[r2SCAN ΔSCF on r2SCAN+rVV10 geometries] pristine RuAl(110), surface Ru atom (bonded to 6 Al and 4 Ru, and to N of the adsorbate; 0.2 Å above the adsorbate-free surface's top heavy atom) beside reacted SiH(NMe2)3 (split into C6H18N3Si (on Ru) and H (on Ru)), θ = 1.00 nm⁻² (remark: its lab check passed, but had no case like this; other products may be lower): Ru 3d5/2 CLS relative to the substrate component = 0.25 eV, Ru 3d5/2 initial-state shift vs. the substrate line = 0.34 eV, Ru 3d5/2 core-level shift from the substrate line (final-state part only) = -0.09 eV
[r2SCAN ΔSCF on r2SCAN+rVV10 geometries] H–Si(100)(2×1) with one Si–H bond per dimer atom, Ru atom (in O3Ru; bonded to 3 O, and to 2 Si of the surface) of reacted RuO4 (split into O2Ru (on Si) and 2 × O (on Si)), θ = 0.85 nm⁻² (remark: not checked against measurements; other products may be lower; less sure, as electrons probably drifted into a level that the hole pulls down; less sure for a transition metal in a compound): Ru 3d5/2 BE shift from Ru with 4 bonded O neighbors in RuO4 vapor = -11.20 eV, final-state component ΔE_final of the Ru 3d5/2 shift from Ru bonded to 4 O in RuO4 gas = -3.32 eV
[r2SCAN ΔSCF on r2SCAN+rVV10 geometries] bare TiN(100), Ru atom (in O3Ru; bonded to 3 O, and to N of the surface) of the adsorbed product of the step RuO4 → RuO3* + O*, coverage 0.86 per nm² (remark: not checked against measurements; may be in another magnetic state; the product may have lower forms; less sure for a transition metal in a compound): Ru 3d5/2 CLS relative to Ru coordinated to 4 O in an isolated RuO4 molecule, with the pre-adsorption surface work function added = -13.14 eV, initial-state Ru 3d5/2 binding energy shift (vs. Ru bound to 4 O in gaseous RuO4, work function of the adsorbate-free surface added) = -8.54 eV, core-hole screening part of ΔEB(Ru 3d5/2) relative to Ru coordinated by 4 O in RuO4(g), with the adsorbate-free work function Φ added = -4.60 eV
[PBEsol ΔSCF on r2SCAN+rVV10 geometries] (2×2)-O/Ru(0001) (0.25 ML, hcp hollow), Ru atom (bonded to 10 C) of intact adsorbed (benzene)(1,3-cyclohexadiene)ruthenium, θ = 0.99 nm⁻² (remark: not checked against measurements; less sure for a transition metal in a compound): core-level Ru 3d5/2 binding-energy shift (relative to Ru bonded to 10 C in gaseous Ru(C6H6)(chd), after adding the adsorbate-free surface's work function) = -0.17 eV
[PBEsol ΔSCF on r2SCAN+rVV10 geometries] pristine Rh(111), Ru atom (bonded to 4 O, and to Rh of the surface) of intact adsorbed RuO4, θ = 1.01 nm⁻² (remark: not checked against measurements; partly dissociated, with a bond stretched by over 18%; at best metastable, as a reacted form is lower; less sure for a transition metal in a compound): Ru 3d5/2 CLS relative to Ru coordinated to 4 O in an isolated RuO4 molecule, with the pre-adsorption surface work function added = -8.01 eV
[r2SCAN ΔSCF on r2SCAN+rVV10 geometries] gaseous dicarbonyl(cyclopentadienyl)(ethyl)ruthenium (RuCpEt(CO)2), Ru atom (bonded to 8 C), isolated molecular species (remark: its lab check passed, but lacked some of these elements; less sure for a transition metal in a compound): core-level Ru 3d5/2 binding-energy shift (relative to Ru bonded to 10 C in gaseous RuCp2) = 1.51 eV, initial-state part of the Ru 3d5/2 shift (relative to Ru bonded to 10 C in gaseous RuCp2) = 1.57 eV, final-state (screening) part of the Ru 3d5/2 shift (relative to Ru bonded to 10 C in gaseous RuCp2) = -0.06 eV
[PBEsol ΔSCF on r2SCAN+rVV10 geometries] bare Cu(111), Ru atom (bonded to 4 O, and to Cu of the surface) of intact adsorbed RuO4, coverage 1.14 per nm² (remark: not checked against measurements; less sure for a transition metal in a compound): Ru 3d5/2 CLS relative to Ru coordinated to 4 O in an isolated RuO4 molecule, with the pre-adsorption surface work function added = -8.53 eV
[r2SCAN ΔSCF on r2SCAN+rVV10 geometries] Mo(110), with half a layer of O in threefold hollows (2×1), Ru atom (in C8H8O2Ru; bonded to 4 C, and to O and 3 Mo of the surface) of reacted tricarbonyl(1,3-cyclohexadiene)ruthenium (split into C8H8O2Ru (on Mo and O) and CO (on Mo)), coverage 0.89 per nm² (remark: not checked against measurements; other products may be lower; less sure for a transition metal in a compound): core-level Ru 3d5/2 binding-energy shift (relative to Ru bonded to 7 C in gaseous Ru(chd)(CO)3, after adding the adsorbate-free surface's work function) = -2.06 eV, initial-state part of the Ru 3d5/2 shift (relative to Ru bonded to 7 C in gaseous Ru(chd)(CO)3, after adding the adsorbate-free surface's work function) = 0.26 eV, final-state (screening) part of the Ru 3d5/2 shift (relative to Ru bonded to 7 C in gaseous Ru(chd)(CO)3, after adding the adsorbate-free surface's work function) = -2.32 eV
[RPBE ΔSCF on r2SCAN+rVV10 geometries] pristine Pt(111), Ru atom (in O3Ru; bonded to 3 O, and to Pt of the surface) of the adsorbed product of the step RuO4 → RuO3* + O*, θ = 0.94 nm⁻² (remark: not checked against measurements; the program warned about the relaxation's electronic state; the product may have lower forms; less sure for a transition metal in a compound): Ru 3d5/2 CLS relative to Ru coordinated to 4 O in an isolated RuO4 molecule, with the pre-adsorption surface work function added = -7.29 eV
[r2SCAN ΔSCF on r2SCAN+rVV10 geometries] OH-terminated α-cristobalite SiO2(101) bearing 4.9 single Si–OH groups per square nanometer, Ru atom (in a molecule with no bond to the surface; bonded to 10 C) of intact adsorbed (benzene)(1,3-cyclohexadiene)ruthenium, θ = 0.61 nm⁻² (remark: not checked against measurements; less sure for a transition metal in a compound): core-level Ru 3d5/2 binding-energy shift (relative to Ru bonded to 10 C in gaseous Ru(C6H6)(chd)) = 0.17 eV, initial-state part of the Ru 3d5/2 shift (relative to Ru bonded to 10 C in gaseous Ru(C6H6)(chd)) = 0.75 eV, final-state (screening) part of the Ru 3d5/2 shift (relative to Ru bonded to 10 C in gaseous Ru(C6H6)(chd)) = -0.58 eV